Simulation summary

* Au2In in P6_3/mmc, hexagonal: vdW-DF-C09 volume 19 Å3/atom
* La2Co2AlAs in P4mm, tetragonal, +1% biaxial strain in the (001) plane: PET-OMat-S (machine-learned potential) volume 21 Å3/atom
* Cs4PCl in P-6m2, hexagonal: optB86b-vdW calculated direct gap E_g,dir 0.584 eV
* ordered Cd0.5Zn0.5S in P3m1, trigonal: HSE06@PBE calculated E_gap 2.2 eV